{"formula": "monoclinic HfO2", "sg": "P21/c", "case": "interstitial Fe, charge +3, 3 unpaired electrons, no free-carrier scattering, averaged over directions", "xc": "r²SCAN + T-matrix and Boltzmann transport", "remark": "this method missed its lab check on dopants that give free carriers; the defect's scattering is probably a little low; leaves out scattering by the defect's spin or reorientation; the host's anharmonic force constants fit less well than usual", "lattice thermal conductivity at 300 K for a defect concentration of 1 × 10¹⁷ cm⁻³ [W m-1 K-1]": 13.0, "κ_lat(300 K) at a defect concentration of 1×10¹⁸ cm⁻³ [W m-1 K-1]": 13.0, "lattice thermal conductivity (LTC) with 1 × 10^19 defects/cm^3 at T = 300 K [W m-1 K-1]": 12.6, "lattice heat conductivity for 1 × 10²⁰ defects per cubic centimetre at 300 K [W m-1 K-1]": 10.2, "phonon thermal conductivity at 300 K and a defect density of 1 × 10²¹ cm⁻³ [W m-1 K-1]": 5.25}
{"formula": "amorphous SiO2 with 4.1 OH per nm²", "case": "reaction O-H* + WF6 → O-WF5* + HF (first ligand exchange), 1.45 nm² cell", "xc": "rev-vdW-DF2//r²SCAN+rVV10", "remark": "r2SCAN+rVV10 missed its lab check on barriers; one patch of a glass that a learned potential made", "transition-state energy above the adsorbed reactants [eV]": 0.63, "E_TS relative to the separated reactants [eV]": 0.17, "backward activation energy from the adsorbed product complex [eV]": 0.45, "largest energy rise from any state to any later state along the reaction coordinate, including product desorption [eV]": 0.66}
{"formula": "Si–O bond cleavage in Si(OSiH3)2(OCH3)-OSiH3 (a cluster model of SiO2) by F⁻ in aqueous solution", "case": "3 extra explicit H2O, [etchant] = 1 M, associative pathway", "xc": "ωB97M-V/SMD//B3LYP-D4", "remark": "this method missed its lab check; the change with temperature is unreliable", "effective activation Gibbs energy at 80 °C (maximum rise above the lowest preceding minimum, reactants included) [kJ mol⁻¹]": 90.8, "common logarithm of the transition-state theory (TST) rate per bond per second in 1 molar etchant at 80 °C": -0.6}
{"formula": "β-Si3N4(0001) with 6.0 F and 6.0 NH per nm²", "case": "etch step (*N)2(*NH)SiF + H2O(g) → (*N)2SiF(OH)···*NH2 (H2O adding across the Si-N back bond (to *NH)), 1.50 nm² cell", "xc": "HSE06-D3(BJ)//r²SCAN+rVV10", "remark": "not checked against measurements", "adsorption energy of the pre-reaction complex (negative if exothermic) [eV]": -0.39, "relative energy of the product (separated reactants = 0) [eV]": 0.68}